Calculated properties

Task: estimate the r²SCAN result for RuPdPt6Ge4 (ruthenium palladium platinum germanide) (Pm, no. 6) (remark: doubtful: it includes the strain energy of another functional's geometry).
Answer: energy of formation -0.34 eV per atom

Task: estimate the AM05 result for Sn4Si3 (tin silicide) (R3m, no. 160) (remark: doubtful: it includes the strain energy of another functional's geometry).
Answer: energy of formation 0.16 eV per atom

Q: What does GGA-PBEsol give for ZnCuSn2O6 (zinc copper tin oxide) (R3, no. 146)?
A: The energy of formation is -1.38 eV per atom.

Task: estimate the r²SCAN result for a nanosheet of Pt2SSe3.
Answer: energy of formation -0.44 eV per atom